Computed values

Formula	Theory	Remark	Desorption rate constant at 200 °C, log10(k/s⁻¹)	Desorption rate constant at 300 °C, log10(k/s⁻¹)	Desorption rate constant at 400 °C, log10(k/s⁻¹)
Ru(CO)4 on the Al/Ru-terminated (110) surface of RuAl	detailed balance with unit sticking on rev-vdW-DF2	this method missed its lab check on binding energies; a bond is so stretched that an adsorbate may be little more than its pieces; a ligand is bound by another atom than usual	-35.9	-26.0	-19.1
SiH2F2 adsorbed on Si/Ti-terminated Ti5Si3(0001)	detailed balance with unit sticking on RPBE//rev-vdW-DF2	the same calculation in rev-vdW-DF2 missed its lab check on binding energies; the program warned about an electronic state	1.3	4.1	6.0
AlI adsorbate on Al/Cu-terminated θ-phase CuAl2(101)	detailed balance with unit sticking on r²SCAN+rVV10//rev-vdW-DF2	the same calculation in rev-vdW-DF2 missed its lab check on binding energies	-9.8	-5.3	-2.2
surface-bound CH3CH(CH3)CH3 on aluminum-terminated NiAl(100)	detailed balance with unit sticking on optB88-vdW//rev-vdW-DF2	the same calculation in rev-vdW-DF2 missed its lab check on binding energies	10.7	11.4	11.8